Simulation summary

InGaZnO4 (amorphous, bare surface), surface Ga atom (bonded to 4 O; 2.5 Å below the surface's top heavy atom); r²SCAN ΔSCF on r²SCAN+rVV10 geometries (remark: its lab check passed, but had no case like this; one small patch, and a learned potential made the glass); core-level Ga 2p3/2 binding-energy shift (relative to the substrate's own line): -0.33 eV; initial-state part of the Ga 2p3/2 shift (relative to the substrate's own line): -0.59 eV; final-state (screening) part of the Ga 2p3/2 shift (relative to the substrate's own line): 0.26 eV
GaN(10-10), with one OH on each top Ga and one H on each top N, surface Ga atom (bonded to O and 3 N; 1.7 Å below the surface's top heavy atom; one of 6 alike); r²SCAN ΔSCF on r²SCAN+rVV10 geometries (remark: its lab check passed, but had no case like this); core-level Ga 2p3/2 binding-energy shift (relative to the substrate's own line): 0.11 eV; initial-state part of the Ga 2p3/2 shift (relative to the substrate's own line): -0.29 eV; final-state (screening) part of the Ga 2p3/2 shift (relative to the substrate's own line): 0.40 eV
amorphous Al2O3 with 7.2 F per nm², Ga atom (in C2H6Ga; bonded to 2 C, and to F of the surface) of reacted GaMe3 (split into C2H6Ga (on F) and CH3 (on Al)), coverage 0.90 per nm²; PBEsol ΔSCF on r²SCAN+rVV10 geometries (remark: not checked against measurements; one small patch, and a learned potential made the glass; the surface is metastable, as it has a lower form; other products may be lower); core-level Ga 2p3/2 binding-energy shift (relative to Ga bonded to 3 C in gaseous GaMe3): 2.23 eV
pristine GaAs(110), surface Ga atom (bonded to 3 As, and to O of the adsorbate; 0.5 Å below the adsorbate-free surface's top heavy atom; one of 2 alike) beside the adsorbed product of the step MoO2Cl2 → MoO2Cl* + Cl*, coverage 0.74 per nm²; PBEsol ΔSCF on r²SCAN+rVV10 geometries (remark: its lab check passed, but had no case like this; the product may have lower forms); core-level Ga 2p3/2 binding-energy shift (relative to the substrate's own line): 0.06 eV